Computed values

GGA-PBEsol predicts that CrWCl5F (P1) (remark: not the ground state) has a mean distance from Cl to its 2 nearest neighbours of 2.369 Å. HSE gives InCdBiBr2Cl4 (C2) a mean distance from Cl to its 2 nearest neighbours of 2.694 Å and a mean distance from Br to its 2 nearest neighbours of 2.826 Å. HSE gives RbScZnBr3Cl3 (P1) a mean distance from Cl to its 2 nearest neighbours of 2.498 Å. HSE gives Cd3SbCl3 (Pm) a mean distance from Cl to its 2 nearest neighbours of 2.632 Å.